crystal; space group; system; method; photoluminescence linewidth at 300 K for recombination of a conduction-band electron with the defect in charge state +1 [eV]
ordered Mg0.75Cd0.25Te; P-43m, #215; Ge-for-Mg substitution (Ge_Mg), an ordered alloy; DD-RSH-CAM; 0.33